Computed values

PET-OMAD-S (machine-learned potential) run on orthorhombic K2CuSb (Cmcm, No. 63) finished: average volume per atom = 31.3 Å3/atom
GGA-PBEsol run on orthorhombic MoWO5 (Amm2, No. 38) finished: average volume per atom = 13.1 Å3/atom